| Crystal | Case | Method | Remark | Preferred charge state in the p-type limit (Fermi level at the GaN VBM) [e] | Stable charge state at the CBM of GaN [e] |
|---|---|---|---|---|---|
| a Ga dangling bond (backed by three N) with added O near the interface of SiO2 on the polar faces of GaN | 0.6 Å into the GaN from interface 1, the Ga face, (0001), of GaN against SiO2 | HISS | one site in one model; shallow levels aren't counted; a lower structure may be missing; the passivant also bonds to other atoms; a nearby site is lower; a lower state of another sort isn't counted | 1 | -1 |